MgZn2Te3 (I-4m2) / DFT-PBEsol / computed direct band gap: 1.449 eV
2H-SiC, +0.8% equibiaxial strain in (11-20) / GW (G₀W₀@PBEsol) / computed direct band gap: 4.976 eV [measured: unstrained SiC (cubic, F-43m): smallest direct gap = 6.0 eV (300 K)]